First-principles data

TiNbGe (I4/mmm, no. 139), in the unit cell of NbNiGe
functional: PBEsol
resistivity times mean free path, ρλ (along c): 12.35 10⁻¹⁶ Ω m²

CdBeSi2P4 (I-4, no. 82)
functional: PBEsol
elastic Debye temperature: 491.5 K

Pd6Pt2Ag (Immm)
functional: PBEsol
calculated band gap: 0.0 eV

SnZn2AuNa (I4mm, no. 107)
functional: SevenNet-l3i5 (machine-learned potential)
lowest optical phonon at the zone centre (negative if imaginary): 36.40 cm⁻¹